Crystal  Case  Method  Remark  Coverage-induced shift of the transition-state energy from its clean-surface value, both relative to the gas phase [eV]
the reaction HCOOH* → COOH* + H* on Ru(0001) precovered with 1.3 dmbd per nm²  1.59 nm² cell, dmbd: 2,3-dimethylbutadiene  optB88-vdW//rev-vdW-DF2  the same calculation in rev-vdW-DF2 missed its lab check on clean surfaces' barriers; the clean surface's cell may differ in width  0.03
H2 dissociation (H2* → 2 H*) on Ir(111) with 2.9 preadsorbed PF3 per nm²  lateral cell area: 1.03 nm²  rev-vdW-DF2  this method missed its lab check on clean surfaces' barriers; a stray imaginary mode, so a lower structure may lie near; the saddle is mainly another motion than the bond's breaking; the clean surface's value is doubtful  0.01
Mo(C6H6)(CO)3* → Mo(cyclo[CCHCHCHCHCH])(CO)3* + H* on CO-precovered Mo(110) (9.1 CO/nm²)  lateral cell area: 1.75 nm²  r2SCAN+rVV10//rev-vdW-DF2  the same calculation in rev-vdW-DF2 missed its lab check on clean surfaces' barriers; the barrier may be too high, as the path starts above the reactants' lowest state; it binds differently on the clean surface  2.18
reaction Rh(acac)(cod)* → Rh(acac)* + cod* on Rh(111) precovered with 5.7 NH per nm²  1.57 nm² cell, acac: acetylacetonate, cod: 1,5-cyclooctadiene  rev-vdW-DF2  this method missed its lab check on clean surfaces' barriers; the clean surface's value is doubtful; only an estimate, as no saddle converged; it binds differently on the clean surface  1.83